r2SCAN on HSE06 geometries run on wurtzite GaN (P63mc), As on N's site next to Fe on Ga's site, charge -1, spin 2, about C1 symmetry, nucleus: Ga with 4 N at 1.90 to 1.96 Å, 3.26 Å from the atom with the most spin finished: ⁶⁹Ga quadrupolar coupling constant C_Q = -13.7 MHz, atomic spin population (Voronoi partitioning) = 0.007 electrons